Computed values

1. C12H8Br2AuN4 [P-1]: HSE06 (remark: doubtful: the average over energy may be far from the value at the Fermi level itself, and can even change the other way) density of states within about 0.4 eV of the Fermi level 0.104 states/eV per atom
2. LuPo [R-3m]: optB86b-vdW+U+SOC density of states within about 0.4 eV of the Fermi level 0.626 states/eV per atom
3. Al4ZrNbO10 [Amm2]: r2SCAN density of states within about 0.4 eV of the Fermi level 0.255 states/eV per atom
4. La2PdAuAg4 [P1], P1 atomic arrangement with 67% mixed pairs: SOGGA density of states within about 0.4 eV of the Fermi level 0.397 states/eV per atom
5. TaNb2Ni2Al7 [Cm], under uniaxial strain of -3% in the [010] direction: HSE06 density of states within about 0.4 eV of the Fermi level 0.379 states/eV per atom
6. Ni10HgAu [C2/m], strained +6.75% in shear between [010] and [100]: optB88-vdW density of states within about 0.4 eV of the Fermi level 1.507 states/eV per atom, spin polarisation near the Fermi level -53.16 %, largest spin moment on one atom 0.521 μB
7. MgCu2O3 [Pmmn], under uniaxial strain of -1% in the [100] direction: optPBE-vdW (remark: doubtful: the average over energy may be far from the value at the Fermi level itself, and can even change the other way) density of states within about 0.4 eV of the Fermi level 0.386 states/eV per atom
8. Ge5Se7 [C2/m]: LDA density of states within about 0.4 eV of the Fermi level 0.351 states/eV per atom
9. Cu3SbTe4 [Pmm2], Amm2 ordered phase: r2SCAN density of states within about 0.4 eV of the Fermi level 0.445 states/eV per atom
10. V2TiReS8 [Pmm2], Pmm2 atomic arrangement with 57% mixed pairs: LDA density of states within about 0.4 eV of the Fermi level 0.347 states/eV per atom, spin polarisation near the Fermi level 11.04 %, largest spin moment on one atom 0.696 μB
11. Ti3Pt12Cu [P4/mmm], same cell size and shape as Mn3Pt12Cu: r2SCAN+rVV10 density of states within about 0.4 eV of the Fermi level 0.548 states/eV per atom
12. TaMo3Te8 [Imm2]: r2SCAN+rVV10 density of states within about 0.4 eV of the Fermi level 0.344 states/eV per atom
13. Co6Mg3Al2Si [Immm], at 3 GPa: r2SCAN density of states within about 0.4 eV of the Fermi level 0.402 states/eV per atom
14. Sn5Cd2Se3Te4 [Imm2]: PBEsol density of states within about 0.4 eV of the Fermi level 0.193 states/eV per atom
15. In5BP6 [C2/m]: AM05 density of states within about 0.4 eV of the Fermi level 0.340 states/eV per atom
16. Mg4Hf4Cu3AgAu4 [P-43m]: rMS-RPBEl density of states within about 0.4 eV of the Fermi level 0.452 states/eV per atom